PBEsol+SOC gives a thin film exposing the (001) face of aluminum (Al) (~10 Å thick, outermost Al replaced by Ni) (remark: doubtful) a N(E) within ~0.2 eV of EF of 0.496 states/eV per atom.
r2SCAN gives ordered CuIn0.25Ga0.25Al0.5O2 (P2/m, monoclinic) (remark: doubtful: it includes the strain energy of another functional's geometry) a Cu2InAlO4–Cu2GaAlO4 mixing energy (Pnnm endmembers as reference) of 18.80 meV atom⁻¹.
r2SCAN0 gives S8Sn3Ti (R-3m, rhombohedral) a calculated largest spacing between adjacent energy levels near the Fermi level of 2.197 eV and a calculated energy separation between the highest filled and lowest empty states of 2.197 eV.
PBE+D3(BJ) predicts that a 2D slab of SSeSn (P2/m, monoclinic) (2L) has an E_vac − E_CBM of 5.30 eV.
PBE+D4 predicts that the (11-20) surface of In2PAs (R3m) (4.3 Å film) has an E_vac − E_CBM of 3.48 eV.
PBE gives Pb substituting for In in Cu3In2AlO6 (C2/m) (1 in 6) a calculated largest spacing between adjacent energy levels near the Fermi level of 1.224 eV and a calculated energy separation between the highest filled and lowest empty states of 0.000 eV.
LDA predicts that NdPt3(111) surface (Pm-3m, cubic) (film 4.7 angstroms in thickness) (remark: doubtful: it includes the strain energy of another functional's geometry) has a surface energy per unit area of 1.59 J m⁻².
In the lab, BaS (cubic, Fm-3m) shows an ionisation energy of 4.9 eV (298 K, photoelectric threshold). BLYP+D3(BJ) predicts that the (110) surface of rock-salt BaS (Fm-3m) (9.1 Å film) has a VBM depth below vacuum of 3.17 eV.